Simulation summary

compound & symmetry & theory & remark & result & lab value \\
\hline
RuPdCsF$_6$ & Imma, #74 & DFT (r2SCAN) & - & calculated smallest direct band-gap energy E$_g$,dir 0.57 eV & - \\
O3-type CrNaS$_2$ & - & r2SCAN+rVV10 & - & calculated smallest direct band-gap energy E$_g$,dir 1.88 eV & - \\
ScMnO$_3$ & P6$_3$cm, #185 & hybrid DFT (HSE06) & - & calculated smallest direct band-gap energy E$_g$,dir 2.76 eV; D$_{calc}$ 4.50 g/cm³ & density 4350 kg/m³, or 4.35 g/cm³ \\
Ca$_2$GeSiN$_4$ & I$\bar{4}$, #82 & hybrid DFT (HSE06) & - & calculated smallest direct band-gap energy E$_g$,dir 5.05 eV; D$_{calc}$ 3.92 g/cm³ & - \\
Au$_3$NaCs$_2$As$_2$ & R$\bar{3}$m, #166 & r2SCAN+rVV10 & - & calculated smallest direct band-gap energy E$_g$,dir 1.28 eV & - \\
NiCaSi$_2$O$_6$ clinopyroxene & - & r2SCAN+U & - & calculated smallest direct band-gap energy E$_g$,dir 4.77 eV & - \\
Lu2ZnSe4 & Fd-3m & HSE06+D3 & - & calculated smallest direct band-gap energy E$_g$,dir 1.05 eV; D$_{calc}$ 6.97 g/cm³; E$_{hull}$ (compound itself excluded from the hull) 25 meV atom⁻¹ & - \\
Ba2BiO3I & R3 & r2SCANh & - & calculated smallest direct band-gap energy E$_g$,dir 4.69 eV; D$_{calc}$ 5.00 g/cm³; E$_{hull}$ (compound itself excluded from the hull) 172 meV atom⁻¹ & - \\
Ca2CrOsO6 & P21/m & r2SCAN+U & - & calculated smallest direct band-gap energy E$_g$,dir 0.83 eV & - \\
Tl$_3$BrF$_2$ & P4mm, #99 & HSEsol & - & calculated smallest direct band-gap energy E$_g$,dir 3.18 eV; D$_{calc}$ 7.62 g/cm³; E$_{hull}$ (compound itself excluded from the hull) 33 meV atom⁻¹ & - \\
W$_2$YAgO$_8$ & P$\bar{1}$, #2 & hybrid DFT (HSE06) & - & calculated smallest direct band-gap energy E$_g$,dir 3.36 eV & - \\
B$_2$O$_3$ & I2$_1$3, #199 & hybrid DFT (HSE06) & - & calculated smallest direct band-gap energy E$_g$,dir 8.53 eV; D$_{calc}$ 0.53 g/cm³ & B2O3 (amorphous): density 1.8 g/cm³ \\
cubic K3Bi & Fm-3m & hybrid DFT (HSE06) & - & calculated smallest direct band-gap energy E$_g$,dir 0.78 eV & - \\
AuLaCs$_2$Cl$_6$ & Fm$\bar{3}$m, #225 & r2SCAN+rVV10 & - & calculated smallest direct band-gap energy E$_g$,dir 3.02 eV & - \\
Bi$_2$HoO$_4$Br & P4/mmm, #123 & hybrid DFT (HSE06) & 4f levels left out & calculated smallest direct band-gap energy E$_g$,dir 2.81 eV & - \\
CsBSe$_3$ & P2$_1$/c, #14 & DFT (r2SCAN) & - & calculated smallest direct band-gap energy E$_g$,dir 2.12 eV & - \\